GaAs (No. 216), Ga vacancy at the As-type core of the Frank partial of vacancy character, 1/3⟨111⟩ partial dislocation, line along ⟨110⟩, fault in the (111) plane, core configuration of lowest energy found, periodic images of the defect 16.0 Å apart along the line by HSE06 on r2SCAN geometries (remark: not checked against measurements) -> most stable charge state (at the core, Fermi level at mid-gap) -1 e, most stable charge state (in the bulk, Fermi level at mid-gap) -2 e, transition level above the bulk valence band (+3/+1, in the bulk) 0.19 eV, transition level above the bulk valence band (+1/-2, in the bulk) 0.51 eV, transition level above the bulk valence band (-2/-3, in the bulk) 0.71 eV